Calculated properties

Ru2Pt [Immm], neutral antisite ruthenium on the platinum sublattice, 27-site supercell, μ_Pt at the Pt-rich limit by PBE -> defect formation enthalpy ΔHf 0.2 eV